First-principles data

Crystal, Symmetry, System, Functional, Remark, Result
Bi2Te3-type In2Te3, R-3m, "sheet, 1 layer", r2SCAN+D3(BJ), -, density of states N(E) averaged over approximately EF ± 0.2 eV 0.311 states/eV per atom
NbWS2Se2, Cm, "sheet, 3 layers", r2SCAN+D3(BJ), -, density of states N(E) averaged over approximately EF ± 0.2 eV 0.462 states/eV per atom
CaSr3, Pm-3m, -, PW91, -, density of states N(E) averaged over approximately EF ± 0.2 eV 1.065 states/eV per atom; average Fermi velocity 2.666 10⁵ m/s
FeCoB(010), Pbcm, 10.1-Å-thick slab, DFT-PBE, -, density of states N(E) averaged over approximately EF ± 0.2 eV 0.953 states/eV per atom; spin polarization ratio near the Fermi energy -47.55 %; maximum spin magnetic moment on a single atom 2.639 Bohr magnetons
ZrCuInBi(100), P4/nmm, 6.3-Å-thick slab, PW91, -, density of states N(E) averaged over approximately EF ± 0.2 eV 0.615 states/eV per atom
C14 HfAl2(10-10), P6_3/mmc, 4.5-Å-thick slab, DFT (LDA), -, density of states N(E) averaged over approximately EF ± 0.2 eV 0.813 states/eV per atom
Ni3Ga, -, "(111)-oriented slab, slab thickness of about 8 Å", DFT-PBEsol, doubtful, density of states N(E) averaged over approximately EF ± 0.2 eV 1.022 states/eV per atom
VNbO4(100), I-4m2, 5.8-Å-thick slab, DFT-PBEsol, -, density of states N(E) averaged over approximately EF ± 0.2 eV 0.325 states/eV per atom; spin polarization ratio near the Fermi energy 38.92 %; maximum spin magnetic moment on a single atom 0.976 Bohr magnetons
3R-TaS2, R3m, -, DFT-PBE, -, density of states N(E) averaged over approximately EF ± 0.2 eV 0.729 states/eV per atom; average Fermi velocity 2.783 10⁵ m/s
β-ZrSi, Cmcm, "(010) surface, 9.9 Å film", DFT-PBEsol, -, density of states N(E) averaged over approximately EF ± 0.2 eV 0.916 states/eV per atom
NiSi2, Fm-3m, "(111) surface, 9.3 Å film", DFT-PBEsol, -, density of states N(E) averaged over approximately EF ± 0.2 eV 0.334 states/eV per atom
Th2Al, I4/mcm, -, DFT-r2SCAN, -, density of states N(E) averaged over approximately EF ± 0.2 eV 0.926 states/eV per atom